| Crystal | Space group | System | Functional | Result |
|---|---|---|---|---|
| Zn2Mg2S3Te | Amm2, no. 38 | at 4 GPa | DD-r2SCANH | computed smallest direct gap 2.719 eV |
| Al3Ti6C2N | Cm, no. 8 | - | AM05 | volume 13.4 Å³/atom |
| PbSiS2Se2 | C2, no. 5 | - | PET-OMAD-S (machine-learned potential) | Hill shear modulus 7.66 GPa; isotropic Young's modulus in the Voigt–Reuss–Hill (VRH) scheme 19.00 GPa; Hill-averaged Poisson ratio 0.241; polycrystalline P-wave velocity 2.203 km/s; transverse sound velocity vt of the polycrystalline aggregate 1.287 km/s; Debye temperature from elastic constants 141.0 K |
| Ag3Rb2FrSb2 | R-3m, no. 166 | - | MS2 | electron effective mass m* 0.30 m_e |